Simulation summary

When an O atom (bonded to 2 In, 1 Ga and 1 Zn; to 2 In and 1 Zn without the defect; 3.42 Å from the defect) at interstitial H (charge -1; as a hydroxyl; nearest metals Ga at 2.5 Å, Zn at 2.7 Å, In at 3.0 Å, In at 3.2 Å and Zn at 3.6 Å) in amorphous form of InGaZnO4 is calculated with r2SCAN (remark: not checked against measurements; a learned potential made the glass; metals trap two of the electrons, and in HSE06 such forms are almost never as stable as charge +1; includes a lasting rearrangement of the glass; without the cell's charged background, about 0.2 eV higher per unit of positive charge; with the core hole its sign may differ), the ΔEB(O 1s, initial state) with respect to the pristine-film O average is 0.13 eV and the initial-state contribution to the O 1s binding energy shift, referenced to the same atom with no defect present is 0.76 eV.

When an F atom (bonded to Si of the surface; one of 2 alike) of reacted XeF2 (split into Xe (with no bond to the surface) and 2 × F (on Si)) on bare Si(100) in the p(2×2) buckled-dimer reconstruction (adsorption density 0.85 nm⁻²) is calculated with HSE06 ΔSCF on r2SCAN+rVV10 geometries (remark: not checked against measurements; other products may be lower), the F 1s binding energy minus that of F bonded to Xe in gaseous XeF2 is -0.90 eV.

We ran r2SCAN ΔSCF on HSE06 geometries on an O atom (bonded to 3 Al at 1.68 to 1.98 Å; 2.6 Å from the defect's centre; 2.9 Å into the amorphous Al2O3 from the interface at the Ga face (0001) of GaN) at an O vacancy (charge +2; 4.8 Å into the amorphous Al2O3 from the interface at the Ga face (0001) of GaN) in a stack of Al2O3 on (0001) GaN (remark: atoms' shifts narrowly missed their lab check; one small model of the interface; the glass has partly ordered; includes a wider rearrangement of the stack; not converged with the cell's size) and found that its XPS binding-energy shift of O 1s from the same atom's defect-free value is 1.29 eV.

When Cu_Si in sinoite (disilicon dinitride oxide) (charge -2, spin 1/2, about C1 symmetry, nucleus: Cu with 1 O at 1.85 Å and 3 N at 1.89 to 2.02 Å, part of the defect and with the most spin) is calculated with r2SCAN on HSE06 geometries (remark: transition-metal guests' couplings missed their lab check; much of the isotropic part may be the PAW potential's error; the orbital term is left out, and may be large), the ⁶³Cu isotropic hyperfine constant is -117 MHz.

We ran PBEsol on a 4-atom Ir cluster on hydroxylated α-Al2O3(0001), with 15.3 bridging OH per nm² (lowest form found, unreacted with the surface) (remark: the same calculation in r2SCAN+rVV10 missed its lab check) and found that its energy released per atom when isolated adatoms aggregate into the cluster (positive if exothermic) is 3.00 eV, its dissociation energy for loss of one atom as an isolated adatom is 4.67 eV, its formation energy per atom relative to the bulk metal is 3.64 eV, its cohesive energy per atom of the adsorbed cluster, including its bonding to the surface, vs. free atoms (positive = bound) is 4.74 eV and its binding energy relative to separate adsorbed clusters of 2 and 2 atoms (positive if bound) is 4.70 eV.

When the breaking of the Si-O bond in a cluster model of SiO2, Si(OH)F2-OSiH3, on reaction with H3PO4 in the aqueous phase (explicit solvation by 3 further H2O, 1 mol dm⁻³ etchant, by an associative mechanism) is calculated with PBE0-D3(BJ)/SMD//B3LYP-D4 (remark: this method missed its lab check), the free energy of the pre-reaction complex with respect to the isolated reactants at 25 °C is 7.3 kJ/mol, the relative Gibbs energy of TS1 (Si-O formation, 25 °C, separated reactants taken as zero) is 36.4 kJ/mol, the relative Gibbs energy of intermediate 1 (adduct, 25 °C, separated reactants = 0) is 26.6 kJ/mol, the G(INT2, adduct) − G(separated reactants) at 25 °C is 46.4 kJ/mol, the relative Gibbs energy of TS3 (Si-O scission, 25 °C, separated reactants = 0) is 49.0 kJ/mol and the Gibbs energy ΔG of the post-reactive complex relative to the reactants at infinite separation (25 °C) is 34.3 kJ/mol.

When a surface O atom (bonded to Si, and to W of the adsorbate; 0.3 Å below the adsorbate-free surface's top heavy atom) beside the adsorbed product of the step O-WCl4* + H2O → O-WCl3(OH)* + HCl (earlier: WCl5 binds at O-H and loses Cl as HCl) on (101)-oriented α-cristobalite SiO2 with a single-silanol surface concentration of 4.9 × 10¹⁴ cm⁻² (adsorption density 0.61 nm⁻²) is calculated with r2SCAN ΔSCF on r2SCAN+rVV10 geometries (remark: its lab check passed, but had no case like this; the product may have lower forms), the O 1s XPS peak position on a binding-energy scale zeroed at the adsorbate-free surface's vacuum level and calibrated with one measured line is 537.65 eV, the binding energy offset of the oxygen 1s photoemission peak from the substrate's own peak is -0.32 eV, the initial-state contribution to the substrate-referenced oxygen 1s binding-energy shift is 0.74 eV and the O 1s core-level shift from the substrate line (final-state part only) is -1.06 eV.

We ran B2GP-PLYP-D3(BJ)//ωB97X-D3(BJ) on the gas-phase dissociative ionization e⁻ + ScCl2(OMe) → ScCl2⁺ + OCH3 + 2 e⁻ (remark: not checked against measurements) and found that its thermochemical onset at 0 K is 12.31 eV.

We ran ωB97M-V//PBE0-D3(BJ) on gaseous Cr(PF3)4 and found that its energy of the quintet relative to the singlet is 23.2 kJ/mol and its ΔEST (ET − ES) is 38.7 kJ/mol.

When an unsupported 6-cation-layer HfO2 (001) slab cleaved from the monoclinic P21/c phase (3 H2O adsorbed on each surface per 26 Å² cell) is calculated with HSE06 on r2SCAN+rVV10 geometries (remark: this method missed its lab check; some molecules are loosely bound and turn easily; sensitive to the arrangement of H; the k-mesh can miss a band edge), the ionisation potential from the bulk valence band maximum averaged over the two faces is 7.75 eV.

When the dissociation of Si(CH3)(OC(CH3)(CHC(CH3)(O)))* into SiOC(CH3)(CHC(CH3)(O))* and CH3* on the Ru(0001) surface is calculated with r2SCAN+rVV10//rev-vdW-DF2 (remark: not checked against measurements), the reaction energy at infinite separation of the adsorbed species is 0.35 eV.

When zb-AlN:O (6.25% of anion sites) with compensating cation vacancies (2.08% of cation sites) (no external stress, supercell composition Al47N45O3) is calculated with LDA (remark: not checked against measurements), the unit-cell edge length a is 4.339 Å.

We ran scalar-relativistic r2SCAN on a free pair of neutral arsenic and strontium atoms (lowest-lying state found, rV(r)/(Z_1Z_2) in atomic units) (remark: not checked against measurements) and found that its screening function at r = 1.3 Å is 0.00344, its screening function at r = 1.4 Å is 0.00248, its screening function at r = 1.5 Å is 0.00179, its screening function at r = 1.6 Å is 0.00128, its screening function at r = 1.8 Å is 0.000606 and its screening function at r = 2 Å is 0.000207.

We ran RPBE on V_NiV_Si in nickel disilicide (#225) (remark: the same calculation in r2SCAN missed its lab check on diffusion in compounds; which defect holds an off-stoichiometry is unsure) and found that its effective defect formation energy in the stoichiometric compound at 300 °C is 1.34 eV.

When the gas-phase ion-pair formation e⁻ + In(NH2)2 → In(NH2)⁺ + NH2⁻ + e⁻ is calculated with B2GP-PLYP-D3(BJ)//ωB97X-D3(BJ) (remark: not checked against measurements), the thermochemical onset at 0 K is 8.34 eV.

When SiC (3C, F-43m) is measured, the defect level above the valence band is 270 meV (for Al, acceptor, shallowest site). We ran DD-r2SCAN on Al on Si's site in 3C-SiC (F-43m) (in its lowest form at each charge) (remark: not checked against measurements) and found that its ε(0/-) − Ev is 0.34 eV, its linear pressure coefficient of ε(0/-1) − E_VBM is 1 meV/GPa and its ∂(E_CBM − ε(0/-1))/∂P is -3 meV/GPa.

When the gas-phase dissociative ionization e⁻ + Ti(OiPr)2 → Ti(OiPr) + OiPr⁺ (rearranged) + 2 e⁻ is calculated with B2GP-PLYP-D3(BJ)//ωB97X-D3(BJ) (remark: not checked against measurements; a ground state's spin is unsure), the thermochemical onset at 0 K is 10.81 eV.

When a nearest-neighbor W_In–O_i pair in bixbyite diindium trioxide (charge +1, on the In site with 6 O at 2.13 to 2.23 Å, atom: O with 1 W at 1.93 Å and 3 In at 2.27 to 2.40 Å, 1.9 Å from the defect) is calculated with r2SCAN, the QTAIM atomic charge of O in the ground state is -1.22 e and the O Bader charge variation ΔQ with respect to the perfect lattice is 0.07 e.

When a single Cl_Sc defect 2.6 Å beneath the Sc-terminated ScSi(010) surface (axes c < a < b, Cl relaxes off the site) is calculated with RPBE on rescaled rev-vdW-DF2 geometries (remark: the same calculation in rev-vdW-DF2 missed its lab check on pure metals; run without spin, though it may be magnetic; a whole plane shifted sideways, so it may depend on the slab's size; reference state: metastable, as a structure with a displaced host atom lies over 1 eV lower), the energy of segregation from the corresponding site 4.8 Å deep to this site (negative if favorable) is 0.01 eV.

When polar orthorhombic (Pca21) ZrO2 with Cd on 6.25% of the cation sites and compensating vacancies on 3.12% of the O sites (stress-free, one quasi-random Zr30Cd2O62 cell, uniform polarization reversal with oxygen crossing the cation planes, through Pbcm) is calculated with r2SCAN+rVV10, the mean anion displacement between the two polarization states, relative to the cations is 0.691 Å and the effective charge per anion over the polarisation reversal path is -1.99 e.

We ran optB88-vdW//r2SCAN+rVV10 on the reaction [C4H9O3P]H* + Hf(NMe2)4 → [C4H9O3P]Hf(NMe2)3* + HNMe2 (Hf(NMe2)4 = tetrakis(dimethylamido)hafnium) at a full inhibitor layer of butylphosphonic acid (bound by BuPO3H2 → PC4H10O3* + ½ H2; 5.4 per nm²), less one molecule per cell, on clean Cu(111) surface (surface cell area 1.48 nm²) (remark: not checked against measurements; the reference layer relaxed to a lower form) and found that its apparent activation energy relative to the separated reactants is 0.61 eV, its reaction barrier from the adsorbed state is 1.36 eV, its reaction energy to the adsorbed products, relative to the separated reactants is 0.60 eV and its overall reaction energy, separated reactants to separated products is 0.13 eV.

When (Ta, N) co-doped rutile TiO2 with 2 Ta replacing Ti and 2 N replacing O in 8 formula units (most stable of the configurations tested, unstressed P1 structure, axes as in ideal rutile with a ≤ b) is calculated with r2SCAN+rVV10 (remark: this method missed its lab check; the cell is polar, so this may be a frozen ferroelectric's response; undoped rutile TiO2 comes out much too soft), the soft TO mode frequency for E ∥ a is 45 cm-1, the soft-mode frequency along the b axis is 52 cm-1, the soft-mode frequency along the c axis is 183 cm-1, the soft-mode fraction of the ionic dielectric tensor component ε_ion,aa is 0.12, the fraction of the b-axis ionic permittivity due to the soft mode is 0.10 and the fractional soft-mode contribution to ε_ion along c is 0.53.

We ran CCSD(T)//ωB97X-D3(BJ) on the gas-phase ion-pair formation e⁻ + ZrHCl2 → ZrHCl⁺ + Cl⁻ + e⁻ (remark: not checked against measurements) and found that its thermochemical onset at 0 K is 8.89 eV.

When the reaction MoCl5 → MoCl4* + Cl* at a full inhibitor layer of C6H6 (bound by C6H6 → C6H5* + ½ H2; 2.7 per nm²) on bare W(110) (1.48 nm² cell, gas at 10 Pa) is calculated with transition-state theory on optB88-vdW//r2SCAN+rVV10 (remark: not checked against measurements; each molecule is taken to wait as the bound ion; from a constrained structure, not a true saddle; the adsorbed precursor is ionized, so this holds only at about one per cell; the inhibitors move aside, over an unknown barrier; the rate leaves out the wait in a deeper state, so may be far too fast; the top may be a constrained point on the way into the layer; with estimated vibrations), the Arrhenius activation energy for reaction from the adsorbed state (400 °C) is 1.79 eV, the log10 of the rate constant from the adsorbed state in s⁻¹ at 400 °C is -0.7 and the log10 of forward reaction events per site per second at 400 °C, disregarding the reverse reaction is -1.9.